Computed values

r2SCAN meta-GGA gives TaSiAs (No. 129) an energy of formation of -0.5 eV/atom. r2SCAN meta-GGA gives Ta₉WRe₃Ru₂ (No. 107) a density of 17.27 g/cm³, an energy above competing phases of 19 meV/atom, a cohesive energy of 8.03 eV/atom and a states at Fermi level of 0.41 per eV per atom.